Computed values

crystal; space group; case; theory; dilatation ΔV/V [%]
Sc2LaAlO6; R3; at 3 GPa; PBE; -1.867
GeSb2Se4; I-4m2; under 8 GPa; PBEsol; -10.40
PbSi2C3; P3m1; under 6 GPa; PBEsol; -3.271
Cd3SeTe2; I-4m2; under 4.5 GPa; PBEsol; -7.923